{"formula": "ZnEt2 adsorbed on fluorinated rutile TiO2(110), with 5.2 terminal F and 5.2 bridging F per nm²", "case": "coverage 0.87 per nm², intact", "xc": "r²SCAN+rVV10", "remark": "the program warned about an electronic state; the gap nearly closes, so it's sensitive to the cell and method; the surface is metastable, as it has a lower form; at best metastable, as a reacted form is lower in r2SCAN+rVV10", "distortion energy of the surface on adsorption [eV]": 1.02, "molecular deformation energy on adsorption [eV]": 1.31, "interaction energy of the strained adsorbate and surface in the distortion/interaction analysis [eV]": -3.72, "nonlocal vdW term of the adsorption energy [eV]": -0.36}
{"formula": "bare Ru(0001)", "case": "pentakis(dimethylamido)tantalum adsorbed on a full inhibitor layer of acetic acid (bound by AcOH → C2H3O2* + ½ H2; 7.6 per nm²), less one molecule per cell,, 1.57 nm² cell", "xc": "r²SCAN+rVV10", "minimum distance between hydrogen atoms of the molecule and hydrogen atoms of the inhibitors [Å]": 2.27, "z-position of the precursor Ta relative to the top heavy atom of the undisturbed layer [Å]": 4.4, "net Bader charge of the adsorbed molecule [e]": 0.01}
{"formula": "InGaZnO4 in a low-density amorphous state at 5.53 g/cm³", "case": "O atom (bonded to 1 In, 1 Ga and 2 Zn at 1.87 to 2.21 Å), defect-free, quenched sample 4", "xc": "HSE06 on r²SCAN geometries", "remark": "such values missed their lab check; a learned potential made the glass", "oxygen-17 quadrupolar coupling C_Q [MHz]": -2.14}
{"formula": "amorphous Si3N4 with 4.3 NH2 and 4.3 NH per nm²", "case": "etch step (*N)3SiF + H2O(g) → (*N)2SiF(OH) + *NH (H2O breaking the Si-N back bond), at a site where one Si atom starts bonded to F at 1.59, N at 1.73, N at 1.76, N at 1.78 Å, 1.16 nm² cell", "xc": "RPBE//r²SCAN+rVV10", "remark": "not checked against measurements; one patch of a glass that a learned potential made; one site of one small amorphous model; the surface is metastable, as it has a lower form", "reactant adsorption energy before reaction (negative means binding) [eV]": -0.21}
{"formula": "gaseous SiCl(NCO)", "case": "name: chloro(isocyanato)silicon", "xc": "ωB97X-D3(BJ)", "Si–Cl distance [Å]": 2.074, "Si–N distance [Å]": 1.728, "chlorine–silicon–nitrogen angle [degrees]": 99}
{"formula": "RuF3(H2O)3⁻ (aq)", "case": "octahedral, singlet", "xc": "B3LYP-D4/C-PCM with no outer waters", "highest ν_harm [1/cm]": 3802}
{"formula": "the reactant complex of the gas-phase ligand exchange Al(CH3)2Cl + Zn(C2H5)2 → Al(C2H5)(CH3)Cl + Zn(C2H5)(CH3)", "case": "singlet", "xc": "r²SCAN-D4//ωB97X-D3(BJ)", "remark": "not checked against measurements", "ΔH(298 K) relative to separated reactants [kJ mol⁻¹]": -66.7}
{"formula": "gold", "case": "Al–vacancy pair moving on the Au sublattice, path: the lowest for long-range travel", "xc": "PBEsol", "remark": "a rival form or path lies close; this method missed its lab check", "migration energy Em at ΔV/V0 = -1.5% (hydrostatic) [eV]": 0.505, "migration energy Em at ΔV/V0 = +1.5% (hydrostatic) [eV]": 0.409, "Em at -2% biaxial (111) in-plane strain, most favourable orientation [eV]": 0.467, "Em at +2% biaxial (111) in-plane strain, most favourable orientation [eV]": 0.407, "migration energy at -1% strain under uniaxial stress along [100], most favorable orientation [eV]": 0.447, "migration energy at +1% strain under uniaxial stress along [100], most favorable orientation [eV]": 0.425}
{"formula": "gallium zinc oxide (amorphous, 1 Ga per 5 Zn)", "case": "Zn atom (with a share of the trapped electrons; neighbours O at 1.94, 2.00 and 2.16 Å; nearest metal Zn at 2.54 Å; 3.7 Å from the defect) at interstitial H (charge -1; as a hydroxyl; nearest metals Zn at 2.4 Å, Zn at 2.4 Å, Zn at 2.6 Å, Zn at 2.6 Å and Zn at 3.3 Å)", "xc": "LAK ΔSCF on r²SCAN geometries", "remark": "not checked against measurements; a learned potential made the glass; it may ionize in a larger cell; metals trap two of the electrons, and in HSE06 such forms are almost never as stable as charge +1; includes a lasting rearrangement of the glass; without the cell's charged background, about 0.2 eV higher per unit of positive charge", "XPS chemical shift ΔEb of the Zn 2p level relative to its mean in the defect-free film [eV]": -0.13}
{"formula": "defect complex of an oxygen vacancy and an added fluorine atom near the a-SiO2/a-InGaZnO4 heterointerface (model 2)", "case": "0.5 Å into the amorphous InGaZnO4 from interface 2", "xc": "r2SCAN", "remark": "one site in one model; shallow levels aren't counted", "stable charge state across the a-InGaZnO4 band gap [e]": 1}
{"formula": "LiCu2Ge", "sg": "No. 225", "case": "r2SCAN structure", "xc": "r²SCAN + spin-orbit coupling", "areal ballistic conductance for transport normal to the (001) plane [×10¹⁵ S/m²]": 0.811, "areal ballistic conductance for transport normal to the (110) plane [×10¹⁵ S/m²]": 0.791, "areal ballistic conductance for transport normal to the (111) plane [×10¹⁵ S/m²]": 0.807}
{"formula": "an isolated pair of neutral F and Pb atoms", "case": "lowest electronic state found, relative to the separate atoms", "xc": "scalar-relativistic LDA", "remark": "not checked against measurements; lacks spin-orbit coupling, which matters here", "pair interaction energy at an interatomic distance of 0.9 Å [eV]": 139.7, "pair interaction energy at an interatomic distance of 1 Å [eV]": 86.86, "pair interaction energy at an interatomic distance of 1.1 Å [eV]": 52.94, "pair interaction energy at an interatomic distance of 1.2 Å [eV]": 30.37, "pair interaction energy at an interatomic distance of 1.3 Å [eV]": 16.02, "pair interaction energy at an interatomic distance of 1.4 Å [eV]": 7.019}
{"formula": "H/Si(001)-(2×1)", "case": "reaction SiH4(g) + H* → SiH3* + H2(g) (exchange with a surface group; the molecule's Si atom gives one of its own H atoms to the leaving group, and takes the surface's) at a surface Si atom, 2.36 nm² cell", "xc": "rev-vdW-DF2//r²SCAN+rVV10", "remark": "not checked against measurements", "activation barrier relative to the adsorbed state [eV]": 2.29, "apparent barrier referenced to separated reactants [eV]": 2.09, "reverse barrier height with respect to the products in their adsorbed state [eV]": 2.33, "overall reaction barrier, maximum energy rise from any state to a subsequent state, including product desorption [eV]": 2.29}
{"formula": "Co(NO)* → Co* + NO* on the Al/Co-terminated (110) surface of CoAl", "xc": "r²SCAN+rVV10//rev-vdW-DF2", "remark": "the same calculation in rev-vdW-DF2 missed its lab check; the energy of spin polarization is rev-vdW-DF2's; the saddle has no imaginary mode on a rigid slab; may be too high, as its change with spin is borrowed; an earlier saddle may be higher; the slab's lower magnetic state isn't used", "ETS − EIS, with the adsorbed reactant as initial state [eV]": 0.25}
{"formula": "amorphous In-Ga-Zn oxide (In:Ga:Zn = 1:3:2)", "case": "O atom (of those within 4 Å) whose 1s level changes most at an O vacancy (charge 0)", "xc": "LAK with a full core hole on r²SCAN geometries", "remark": "such values missed their lab check; a learned potential made the glass", "O K-edge XAS leading-edge position at a cross section of 0.25 Mb, averaged across 16 absorbing sites, with 1 eV broadening and energies calibrated to the measured ZnO peak [eV]": 532.27, "lower end of the range of oxygen K-edge onsets across 16 sites (defined at 0.25 Mb, 1 eV spectral broadening, energy axis calibrated with the measured ZnO peak) [eV]": 531.41, "highest site-resolved O K-edge NEXAFS onset (16 sites, threshold of 0.25 Mb, spectra broadened by 1 eV and calibrated to the experimental peak of ZnO) [eV]": 532.90, "spread (1 s.d.) of the X-ray absorption onset at the oxygen K edge among 16 sites [eV]": 0.41, "mean E_onset at the O K edge (4 sites bonded to 2 Ga + 1 Zn, threshold 0.25 Mb, broadening 1 eV, calibrated to expt. ZnO peak) [eV]": 532.61, "mean E_onset at the O K edge (3 sites bonded to 1 Ga + 3 Zn, threshold 0.25 Mb, broadening 1 eV, calibrated to expt. ZnO peak) [eV]": 532.01}
{"formula": "zinc monoxide", "case": "Na substituting for Zn, in its lowest form at each charge", "xc": "r2SCAN", "remark": "not checked against measurements", "minimum principal component of the elastic dipole tensor, charge state -1, Fermi level at the valence band maximum (positive for expansion) [eV]": 3.7, "middle eigenvalue of the elastic dipole tensor, charge state -1, EF at the valence band maximum (positive for lattice expansion) [eV]": 3.9, "largest elastic dipole eigenvalue at charge -1, Fermi energy at the valence-band maximum (positive if the lattice expands) [eV]": 3.9}
{"formula": "corundum (aluminium oxide)", "case": "interstitial Fe atom, charge +3, spin 1/2, about Ci symmetry, nucleus: Al with 6 O at 1.80 to 2.10 Å, 2.85 Å from the atom with the most spin, mean of 2 alike, the lower in isotropic coupling's size of 2 such", "xc": "HSE06", "²⁷Al quadrupolar coupling constant [MHz]": -2.99, "quadrupole asymmetry parameter": 0.53, "site spin magnetisation (Voronoi-cell integration) [electrons]": 0.001}
{"formula": "nickel disilicide", "sg": "No. 225", "case": "off-center N_Si", "xc": "PBEsol", "remark": "not checked against measurements; the real crystal may never be dilute in its defects; a host atom left its site as it relaxed", "defect formation energy relative to the lowest-energy N site at the Ni-rich limit where a native defect becomes spontaneous [eV]": 0.48, "defect formation energy relative to the lowest-energy N site at the Si-rich limit where a native defect becomes spontaneous [eV]": 2.34, "defect formation energy relative to the lowest-energy N site, with chemical potentials halfway between their extremes [eV]": 1.27}
{"formula": "amorphous HfO2 surface bearing 6.7 OH groups per nm²", "case": "HfCl4 adsorbed on a full inhibitor layer of trimethoxy(propyl)silane (bound by Si(nPr)(OMe)3 + H* → SiC5H13O2* + CH4O; 2.5 per nm²), less one molecule per cell,, 1.19 nm² cell", "xc": "transition-state theory on r²SCAN+rVV10", "remark": "not checked against measurements; one patch of a glass that a learned potential made; with estimated vibrations", "Ea(molecular desorption, 250 °C) in the Arrhenius rate law [eV]": 1.72, "log₁₀ of the Arrhenius prefactor for desorption of the intact molecule, in s⁻¹, at 250 °C": 18.0, "decadic logarithm of the molecular desorption rate constant in s⁻¹ at 150 °C": -2.5, "decadic logarithm of the molecular desorption rate constant in s⁻¹ at 250 °C": 1.4, "decadic logarithm of the molecular desorption rate constant in s⁻¹ at 350 °C": 4.1}
{"formula": "methylated amorphous SiO2 as a model for SiOCH, with 2.8 Si–CH3 nm⁻² and 1.4 OH nm⁻²", "case": "reaction C3H9OSi* + H* → C3H10OSi at a full inhibitor layer of (diethylamino)trimethylsilane (bound by SiMe3(NEt2) + H* → SiC3H9* + C4H11N; 0.7 per nm²), 1.45 nm² cell", "xc": "ωB97M-V//r²SCAN+rVV10", "remark": "r2SCAN+rVV10 missed its lab check on layers' densities and losses; from a constrained structure, not a true saddle; one patch of a glass that a learned potential made; the products lie above the transition state; the saddle may be that of another motion; the slab may have a lower form", "barrier height [eV]": 5.63}
{"formula": "indium monophosphide", "case": "Y substituting for In, neutral, 1e20 defects/cm³", "xc": "r²SCAN + T-matrix and Boltzmann transport", "remark": "this method missed its lab check", "average phonon-defect scattering rate at 0.5 THz due to the mass difference only [ns⁻¹]": 0.0026, "average phonon-defect scattering rate at 1 THz due to the mass difference only [ns⁻¹]": 0.057, "average phonon-defect scattering rate at 1.5 THz due to the mass difference only [ns⁻¹]": 0.55, "average phonon-defect scattering rate at 2 THz due to the mass difference only [ns⁻¹]": 4.5, "average phonon-defect scattering rate at 3 THz due to the mass difference only [ns⁻¹]": 13}
{"formula": "amorphous In2O3", "case": "In atom (neighbours O at 2.12, 2.15, 2.17, 2.17, 2.18 and 2.20 Å; nearest metal In at 3.15 Å; 2.85 Å from the defect) at interstitial H (charge +1; as a hydroxyl; nearest metals In at 2.5 Å, In at 2.6 Å, In at 2.7 Å, In at 2.7 Å and In at 2.7 Å)", "xc": "r2SCAN", "remark": "such values missed their lab check, which had only other elements; a learned potential made the glass", "C_Q (e²qQ/h) of ¹¹⁵In [MHz]": -103, "η (EFG)": 0.45}
{"formula": "gas-phase reaction Sc(MeCp)3 + NH3 → Sc(MeCp)2(NH2) + MeCpH", "xc": "r²SCAN-D4//PBE0-D3(BJ)", "remark": "not checked against measurements", "reaction enthalpy ΔHr at T = 298 K [kJ mol⁻¹]": 13.2}
{"formula": "Si in place of one Cu atom in the top plane of the Cu(100) surface", "xc": "r²SCAN+rVV10 on rescaled rev-vdW-DF2 geometries", "remark": "the same calculation in rev-vdW-DF2 missed its lab check on pure metals", "ΔE_sub (Si from Si(s), Cu to Cu(s)) [eV]": -0.59, "E_segr from a like site at 5.4 Å depth to this site (negative if exothermic) [eV]": -0.25}